At the rev-vdW-DF2 level, the (100) facet of orthorhombic ordered TiSe$_{0.5}$S$_{0.5}$ [Imm2] (film thickness 8.2 Å) (remark: doubtful: it includes the strain energy of another functional's geometry) shows a surface energy of 1.67 J/m².
At the PBE level, the (001) facet of AuCd-type MoIr (film thickness 9.7 Å) shows a surface energy of 2.44 J/m².
At the AM05 level, the (100) facet of orthorhombic Ni$_2$InSb [Pmn2$_1$] (film thickness 3.8 Å) shows a surface energy of 1.19 J/m².
According to LDA, the (001) surface of MgZnO2 [I41/amd] (8.5 Å film) (remark: doubtful: it includes the strain energy of another functional's geometry) has a surface energy of 1.24 J/m².